First-principles data

Formula, Space group, System, Functional, Conduction-band effective mass [m₀]
gallium aluminum arsenide (GaAl2As3), Imm2, +2% biaxial strain in the (001) plane, DFT (PBEsol), 0.08
chalcopyrite magnesium silicon phosphide, -, -, DFT-LDA, 0.34